Computed values

r2SCAN+rVV10 predicts that antipolar orthorhombic (Pbca) HfO2 with Er on 6.25% of the cation sites and compensating vacancies on 1.56% of the O sites (clamped to the polar phase's (111) plane at -2% biaxial strain, in its own lowest orientation, one quasi-random Hf30Er2O63 cell) has an effective coordination number of Er of 6.9, a mean bond length at Er sites of 2.257 Å, an effective coordination number of Hf of 6.7, a mean bond length at Hf sites of 2.113 Å, an effective coordination number of O of 3.4 and a mean bond length at O sites of 2.118 Å.